We ran r2SCAN meta-GGA on Ge diffusion along the Σ11 [1-10] symmetric tilt boundary with a (113) boundary plane in fcc Cu (remark: this method missed its lab check) and found that its [1-10] diffusion activation energy, migration plus any defect formation is 1.24 eV, its [33-2] diffusion activation energy, migration plus any defect formation is 1.68 eV, its activation energy in the easiest direction minus the bulk value is -0.51 eV and its effective boundary activation energy with segregation, Q_gb + E_seg, minus the bulk activation energy (lowest-Q direction) is -0.66 eV.

When diffusion of Al within the plane of the Σ3 (112)/[1-10] symmetric tilt GB of FCC Ir is calculated with RPBE (remark: the same calculation in r2SCAN missed its lab check), the [1-10] diffusion activation energy, migration plus any defect formation is 2.68 eV and the [11-1] diffusion activation energy, migration plus any defect formation is 2.93 eV.

We ran r2SCAN meta-GGA on Cl diffusion along the Σ5 (210)[001] symmetric tilt grain boundary in fcc Ag (remark: this method missed its lab check) and found that its [001] diffusion activation energy, migration plus any defect formation is 0.58 eV and its [1-20] diffusion activation energy, migration plus any defect formation is 0.71 eV.

We ran DFT (PBEsol) on Zn diffusion along the Σ5 (310)[001] symmetric tilt grain boundary in fcc Rh (remark: the same calculation in r2SCAN missed its lab check) and found that its [001] diffusion activation energy, migration plus any defect formation is 2.26 eV.